Calculated properties

[DFT-r2SCAN] La3InGa (Fmmm, no. 69): length of lattice vector a = 7.355 angstrom, unit-cell edge length b = 9.700 angstrom, unit-cell parameter c = 17.04 angstrom, theoretical density = 6.570 g cm⁻³, average distance from each atom to its closest neighbor = 3.141 angstrom, average nearest-neighbor distance around Ga (CN = 8) = 3.210 angstrom
[BEEF-vdW] Fe2PtCo4Ni2 (C2/m): near-Fermi-level density of states (DOS, window half-width ≈ 0.4 eV) = 1.022 states/eV per atom, spin polarization around the Fermi energy = -60.25 %, maximum local spin moment = 2.680 μB
[TM] YFeC (P4_2/mmc, no. 131): near-Fermi-level density of states (DOS, window half-width ≈ 0.4 eV) = 0.784 states/eV per atom, spin polarization around the Fermi energy = -24.92 %, maximum local spin moment = 1.220 μB
[r2SCAN+SOC] MgHgZnTe3 (Cm), Cu substituting for Hg, 1 in 6 (remark: doubtful: it includes the strain energy of another functional's geometry): substitutional energy = 0.7 eV
[DFT-r2SCAN] Ta3NbV6Si6 (Amm2), Ti substituting for Ta (next to 5 Si, 2 Ta and 8 V), 1 in 6: near-Fermi-level density of states (DOS, window half-width ≈ 0.4 eV) = 0.612 states/eV per atom
[DFT-r2SCAN] Hf2S3Se, substitutional tellurium impurity at the selenium site (Te(Se)) in a sheet, substitution level 1/6: length of lattice vector a = 7.351 angstrom, vertical distance between the top and bottom atoms = 3.559 angstrom, ⟨d⟩ from the doped site to its 3 NNs = 2.886 angstrom, areal strain based on area per atom = 0.423 %
[DFT-PBEsol] orthorhombic NiGe(110), 8.7 Å thin film: E_vac − EF = 4.6 eV
[DFT-HSE06] PtAu (Cmmm), (100) surface, 8.3 Å film: E_vac − EF = 5.0 eV
[DFT-HSE06] LaYO3 (P-6m2, no. 187), neutral yttrium-site vacancy (V(Y)), supercell size: 30 atoms, reference: pure elements (remark: doubtful: it includes the strain energy of another functional's geometry): defect formation enthalpy ΔHf = 14.1 eV
[DFT-PBEsol] Fe2SnPb3 (Fmm2): volume per atom = 21 Å^3/atom
[DFT (LDA)] SrCu2SiS4 (I-42m, no. 121), substitutional antimony impurity at the silicon site (Sb(Si)), substitution level 1/4 (remark: doubtful: it includes the strain energy of another functional's geometry): substitutional energy = 3.1 eV
[DFT-PBEsol] Fe2Pt2PdNi (Cm, no. 8): lowest Γ-point phonon frequency excluding acoustic modes (imaginary reported as negative) = 92.48 cm^-1
[DFT-PBEsol] ScInSe2 (R3m, no. 160): lowest Γ-point phonon frequency excluding acoustic modes (imaginary reported as negative) = 50.29 cm^-1
[DFT-PBEsol] ZrNiAuAl(11-20) (P-3m1, no. 164), 10.6 Å thin film: E_vac − EF = 4.4 eV
[DFT-r2SCAN] NiAs-type AlAs (P6_3/mmc, no. 194), substitutional boron impurity at the aluminum site (B(Al)), substitution level 1/18: substitutional energy = 2.5 eV
[DFT-PBEsol] TaSi2 (P3_212, no. 153), substitutional molybdenum impurity at the tantalum site (Mo(Ta)), substitution level 1/9: near-Fermi-level density of states (DOS, window half-width ≈ 0.4 eV) = 0.303 states/eV per atom